First-principles data

[DFT-PBEsol] an SnS-type monolayer of SnSe, at +2% strain along the zigzag axis with the other axis held, in a form with no polar shift, on the polar form's lattice (remark: not checked against measurements; the polar form is unstable): energy referenced to the polar state = 0.16 meV per 4-atom cell
[DFT-r2SCAN] SnS-type SnTe monolayer, at -2% strain along the zigzag axis with the other axis held, in a form with no polar shift, on the polar form's lattice (remark: not checked against measurements): energy referenced to the polar state = 31.93 meV per 4-atom cell